cubic InZr<sub>4</sub>S<sub>8</sub> (space group #216) by r²SCAN -> main component V<sub>zz</sub> of the EFG tensor at In -0.04 ×10²¹ V/m², EFG asymmetry (In) 0.00, magnitude of the In quadrupole coupling constant 0.766 MHz, highest In NQR frequency 0.128 MHz, main component V<sub>zz</sub> of the EFG tensor at Zr 1.14 ×10²¹ V/m², EFG asymmetry (Zr) 0.00
monoclinic C<sub>13</sub>H<sub>24</sub>OS<sub>2</sub> (space group #4) by r2SCAN+rVV10 -> average volume of carbon atoms by Bader partitioning 8.2 Å^3, average volume of hydrogen atoms by Bader partitioning 6.6 Å^3, average volume of oxygen atoms by Bader partitioning 17.7 Å^3, average volume of sulfur atoms by Bader partitioning 20.3 Å^3
monoclinic Mg<sub>4</sub>Rh<sub>2</sub>Bi<sub>5</sub> (space group #10) by r²SCAN -> optical dielectric constant (real part, 633 nm) -12, imaginary dielectric function ε<sub>2</sub>(633 nm) 17
trigonal TlAgBaF<sub>6</sub> (space group #149) by r²SCAN -> electron occupation of the 5p subshell per barium atom 5.9, barycentre of the filled part of the Ba 5p band referenced to the valence band edge E<sub>v</sub> -10.84 eV, electron occupation of the 2p subshell per fluorine atom 5.7, barycentre of the filled part of the F 2p band referenced to the valence band edge E<sub>v</sub> -3.53 eV
RhSnSb (space group P21/c) by r²SCAN -> density of states at the Fermi energy 0.48 per eV per atom
orthorhombic CsPbPdF<sub>6</sub> (space group #74) by r²SCAN -> b-axis hole mass m<sub>h</sub>,b 0.62 mₑ, hole effective mass along [001] 6.5 mₑ, hole mass along the a-axis 12 mₑ
Tb2Te4O11 (space group C2/c) by r²SCAN -> electron effective mass 2.20 mₑ
monoclinic LiMn(SO<sub>4</sub>)(OH) (space group #14) by HSE06 -> maximum magnitude of the atomic-sphere moment μ(Mn) 4.24 μB
tetragonal Sr<sub>2</sub>ZnSbO<sub>6</sub> (space group #87) by r²SCAN -> interband part of Im ε(ω) at a photon energy of 0.5 eV 7.5, interband part of Im ε(ω) at a photon energy of 0.75 eV 6.6, interband part of Im ε(ω) at a photon energy of 1 eV 3.4, interband part of Im ε(ω) at a photon energy of 1.25 eV 2.2, interband part of Im ε(ω) at a photon energy of 1.5 eV 1.6, interband part of Im ε(ω) at a photon energy of 2 eV 0.50
C6H14Cl2MnN2O4 (space group P21) by r2SCAN+rVV10 -> average volume of nitrogen atoms by Bader partitioning 17.3 Å^3, average volume of hydrogen atoms by Bader partitioning 4.7 Å^3, average volume of manganese atoms by Bader partitioning 10.6 Å^3, average volume of carbon atoms by Bader partitioning 7.2 Å^3, average volume of oxygen atoms by Bader partitioning 15.9 Å^3, average volume of chlorine atoms by Bader partitioning 32.7 Å^3
monoclinic Li<sub>2</sub>BaGeSe<sub>2</sub>S<sub>2</sub> (space group #5) by r²SCAN -> splitting of the top two valence bands 0.45 eV
monoclinic Y<sub>4</sub>BiPTe<sub>2</sub> (space group #10) by r2SCAN+rVV10 -> average volume of yttrium atoms by Bader partitioning 16.7 Å^3, average volume of bismuth atoms by Bader partitioning 41.3 Å^3, average volume of phosphorus atoms by Bader partitioning 33.3 Å^3, average volume of tellurium atoms by Bader partitioning 41.2 Å^3
Al8Cu4Dy (space group No. 139) by r²SCAN -> optical dielectric constant (real part, 633 nm) -3.1, imaginary dielectric function ε<sub>2</sub>(633 nm) 33
ScMg2Zn6 (space group P6/mmm) by r²SCAN -> cell volume per atom 17 Å^3/atom
trigonal Ce<sub>2</sub>H<sub>2</sub>ICl<sub>3</sub> (space group #156) by HSE06 -> calculated E<sub>gap</sub> 4.0 eV
tetragonal LuBi<sub>2</sub>O<sub>4</sub>I (space group #123) by r2SCAN shifted to the HSE06 gap with spin–orbit coupling -> index of refraction at 589 nm for light polarized perpendicular to the c-axis 2.82, n (E ∥ c, λ = 589 nm) 2.62